Calculated properties

Task: estimate the r²SCAN-L result for VPt [P4/mmm] (-2% (001) biaxial strain).
Answer: electronic density of states near the Fermi level (within about 0.2 eV) 0.688 states/eV per atom, average Fermi velocity 4.710 10⁵ m/s, strain energy per atom 18.74 meV per atom and avg. in-plane stress (+ = tension) -10.84 GPa

Q: What does rev-vdW-DF2 give for Cs₂PtCl₂Br₂ [Pmm2] (-3% (001) biaxial strain)?
A: The mean atomic volume is 37.6 Å^3/atom.

Task: estimate the HSE result for CrZrCN [R3m] (remark: not the ground state).
Answer: formation energy -0.84 eV per atom

Q: What does PET-OMat-S (machine-learned potential) give for Y3In [P4/mmm]?
A: The mean atomic volume is 30.0 Å^3/atom.

Q: What does PBEsol on HSE06 bands with spin–orbit coupling give for NbRuBi [F4̄3m]?
A: The electron mobility averaged over all directions at 300 K is 331.3 cm²/(V s) and the orientation-averaged mobility of holes at 300 K is 108.0 cm²/(V s).

Q: What does r²SCAN give for GaB₂As₃ [P3m1]?
A: The calculated minimum vertical band gap is 0.798 eV.

Task: estimate the r²SCAN+D3(BJ) result for SrZnC₂O₆ [R3̄] (+1.5% (101̄0) biaxial strain).
Answer: static dielectric constant κ 11.4

Q: What does DD-r²SCANH give for NaAlP₂Se₃S₃ [P1]?
A: The calculated band gap is 3.72 eV.

Task: estimate the MS2 result for Ba2TiSnO6 [Fm-3m].
Answer: formation energy -2.91 eV per atom

Q: What does HSE12s give for palladium monogermanide [P2₁3] (under 5 GPa)?
A: The calculated band gap is 0.00 eV.

Q: What does PET-OMat-S (machine-learned potential) give for In₄Al₂AsSb₅ [P3m1] (+1% (0001) biaxial strain) (remark: without LO-TO splitting)?
A: The maximum zone-center phonon frequency (no LO-TO splitting) is 301 cm^-1.

Task: estimate the r²SCAN result for Ti₃Fe₂Ga [P4/mmm].
Answer: formation energy -0.27 eV per atom

Task: estimate the GGA-PBEsol result for CdSn₄Se₅ [I4/m].
Answer: arithmetic mean of the Voigt and Reuss shear moduli 25.39 GPa, modulus of elasticity (Hill average) 66.09 GPa, Poisson's ratio from the Hill-averaged bulk and shear moduli 0.302, aggregate compressional wave velocity VP 3.747 km s⁻¹, polycrystalline transverse sound velocity 1.997 km s⁻¹ and Debye temperature derived from elastic moduli 225.3 K

Task: estimate the r²SCAN result for SnGeSi4 [P3m1] (+1.6% uniaxial strain along [0001], other dimensions held).
Answer: mean nearest-neighbor separation 2.428 angstrom, minimum distance from Si to its nearest neighbors 2.367 angstrom and largest Si–ligand distance in the first coordination shell 2.631 angstrom

Q: What does GGA-PBEsol give for MgCd₂Hg₂Se₅ [R3m]?
A: The bulk elastic modulus is 51 GPa.

Task: estimate the r²SCAN result for SrRuTeO₆ [P312] (-1.6% [0001] uniaxial strain).
Answer: lowest q = 0 optical phonon frequency ν_opt (minus sign if imaginary) 129.5 cm^-1